{"compound": "O4 Sr1 Y2", "space_group": "Fd-3m", "system": "at 300 K", "method": "r2SCAN meta-GGA", "cubic force at classical thermal amplitudes (% of harmonic)": 15, "percentage of the inverse lifetime of heat-carrying phonons due to four-phonon collisions": 3, "Wigner coherence term as a percentage of total κ_L": 4}
{"compound": "Ag1 As1 Sr1", "space_group": "P63/mmc", "system": "at 300 K", "method": "r2SCAN meta-GGA", "cubic force at classical thermal amplitudes (% of harmonic)": 22, "percentage of the inverse lifetime of heat-carrying phonons due to four-phonon collisions": 14, "Wigner coherence term as a percentage of total κ_L": 3}
{"compound": "stillwellite-type LaSiBO5", "space_group": "P31", "system": "at 300 K", "method": "r2SCAN meta-GGA", "cubic force at classical thermal amplitudes (% of harmonic)": 13, "percentage of the inverse lifetime of heat-carrying phonons due to four-phonon collisions": 6, "Wigner coherence term as a percentage of total κ_L": 10}
{"compound": "SmOCl", "space_group": "P4/nmm", "system": "at 300 K", "method": "r2SCAN meta-GGA", "cubic force at classical thermal amplitudes (% of harmonic)": 14, "percentage of the inverse lifetime of heat-carrying phonons due to four-phonon collisions": 9, "Wigner coherence term as a percentage of total κ_L": 3}